r2SCAN on r2SCAN+rVV10 geometries predicts that a T-phase (P42/nmc) Hf0.5Zr0.5O2 (101) film with 6 layers of metal ions and vacuum on both sides (indexed on a 3.6 × 3.6 × 5.2 Å cell, Hf and Zr in alternate planes, with 2 H2O taken up on each face, doped with 2 Y for Hf and 1 O vacancy per 45 Å² cell, dopants in the middle layers) (remark: not checked against measurements; sensitive to the arrangement of H; its sign can depend on which middle layer the dopants took) has a change on doping in the vacuum-level step (face with the higher vacuum level before doping minus face with the lower vacuum level before doping) of 0.25 eV.

r2SCAN+rVV10 predicts that a free-standing (001) film of 6 cation layers cut from polar orthorhombic (Pca21) ZrO2 (polar axis c, 1×2 cell, with 2 × (OH⁻ added on the positive face and H⁺ added on the negative face), doped with 2 Sm for Zr and 1 O vacancy per 53 Å² cell, dopants in the outermost cation layer at the polarization's negative face) (remark: not checked against measurements; sensitive to the arrangement of H) has a change on doping in the vacuum-level step (polarization's positive face minus polarization's negative face) of -0.08 eV.